Calculated properties

At the the study of a defect (r2SCAN, against HSE06's band edges) level, beryllium incorporated on the boron sublattice in AgBO<sub>2</sub> in #9 shows a defect's formation energy in mid-gap, under the growth that favours it of 0.04 eV and a defect's formation energy in mid-gap on its cheapest site, under the growth that favours it of 0.04 eV. According to r²SCAN, Ca47VSn16O16 in I4/mmm has a density of 3.83 g/cm³, an energy above competing phases of 14 meV/atom, a cohesive energy of 4.28 eV/atom and a states at Fermi level of 0.00 per eV per atom. According to r²SCAN, HoFe4P2 in P42/mnm has a density of 7.78 g/cm³, an energy above competing phases of 29 meV/atom and a states at Fermi level of 0.51 per eV per atom. At the r²SCAN level, the (10-10) surface of Ni3GaSn2 in P6/mmm (no spin) shows a work function of 4.5 eV. According to r²SCAN, a neutral aluminum vacancy in CaPtAl in #62 has a change of the net moment by a vacancy of 0.00 μB. At the r2SCAN+rVV10 level, an Au<sub>2</sub>GeSe<sub>2</sub>S(101) slab in #36 (remark: perhaps lowered by a distortion) shows a surface energy of 0.3 J/m². At the r²SCAN level, W5Si3-type Cr<sub>5</sub>Si<sub>3</sub> shows a bulk modulus of 139 GPa. According to evGW0, CaGa2O4 in Pna21 has a computed band gap of 6.1 eV.